transition-state theory on ωB97M-V//r2SCAN+rVV10 gives the reaction HexSH → C6H13S* + H* (by S-H scission, opening one of the surface's Si-O bonds; HexSH = hexanethiol) on a-SiO2 with a surface OH coverage of 4.1 per nm² (1.45 nm² surface unit cell, gas-phase pressure of 10 Pa) (remark: r2SCAN+rVV10 missed its lab check on sticking probabilities; a lower path may exist; one patch of a glass that a learned potential made; the product can fall back, so it assumes a further step that takes 1 s; the saddle covers only part of the step; the slab has a lower form; with estimated vibrations) a log10(net TOF / s⁻¹) at 150 °C, without competing reactions of -13.2, a log10(net TOF / s⁻¹) at 250 °C, without competing reactions of -13.4, a log10(net TOF / s⁻¹) at 350 °C, without competing reactions of -13.6 and a log10(net TOF / s⁻¹) at 450 °C, without competing reactions of -13.7.